Computed values

Cd2AlAsS2 [Imm2, orthorhombic] by r2SCAN+rVV10 → density 4.51 g/cm³, energy above competing phases -10 meV/atom, cohesive energy 3.36 eV/atom
Co2InAlO6 [R3, rhombohedral], without spin polarization by r2SCAN+U → density 5.66 g/cm³
TlNiInI6 [P312, trigonal] by r2SCAN+U → density 5.21 g/cm³, energy above competing phases 58 meV/atom
Pt2TiGe [Pmm2, orthorhombic] by DFT (r2SCAN) → density 12.75 g/cm³, energy above competing phases 126 meV/atom, cohesive energy 5.73 eV/atom, states at Fermi level 0.30 per eV per atom